Calculated properties

According to HSE06 on r2SCAN geometries, interstitial Li at the perfect screw dislocation in GaAs (space group F-43m) (Burgers vector 1/2⟨110⟩, line along ⟨110⟩, core structure: glide set, reconstructed with a double period, one defect per 16.0 Å of line) (remark: the same calculation in r2SCAN missed its lab check in Si) has a binding energy to the dislocation (positive = attractive) at a Fermi level 0.17 eV above the VBM of 0.50 eV and a binding energy to the dislocation (positive = attractive) at a Fermi level 1.16 eV above the VBM of 1.42 eV.